Computed values

monoclinic O10 P3 V2 (space group P2_1/m)
functional: r²SCAN+U
effective mass of electrons: 5.40 mₑ

tetragonal Sn1 Sr5 Zn2 (space group I4/mcm)
functional: DFT-r2SCAN
Sr-4d N(EF) per eV per Sr atom: 0.76
Zn-3d N(EF) per eV per Zn atom: 0.007
Sn-5s N(EF) per eV per Sn atom: 0.014
Sn-5p N(EF) per eV per Sn atom: 0.39